Calculated properties

When cubic platinum dialuminide [Fm-3m] (CaF2-type, uniaxial tensile stress along [111] superimposed on a fixed hydrostatic pressure of 8 GPa, other stresses relaxed, stress and strain measured from the pressurized state) is calculated with r²SCAN (remark: past the first instability in r2SCAN), the enthalpy change ΔH at a tensile strain of 22.5% is 235.4 meV atom⁻¹, the enthalpy change ΔH at a tensile strain of 25% is 279.8 meV atom⁻¹, the enthalpy change ΔH at a tensile strain of 27.5% is 327.1 meV atom⁻¹, the enthalpy change ΔH at a tensile strain of 30% is 376.5 meV atom⁻¹, the enthalpy change ΔH at a tensile strain of 32.5% is 427.1 meV atom⁻¹ and the enthalpy change ΔH at a tensile strain of 35% is 478.3 meV atom⁻¹.

When cubic zirconium nitride [Fm-3m] (constant hydrostatic P = −2 GPa, tension ∥ [100], other σ<sub>ij</sub> relaxed, σ and ε referenced to the state under P alone) is calculated with r²SCAN, the enthalpy change ΔH at a tensile strain of 1% is 1.7 meV atom⁻¹, the enthalpy change ΔH at a tensile strain of 2.5% is 10.3 meV atom⁻¹, the enthalpy change ΔH at a tensile strain of 5% is 37.6 meV atom⁻¹ and the enthalpy change ΔH at a tensile strain of 7.5% is 77.1 meV atom⁻¹.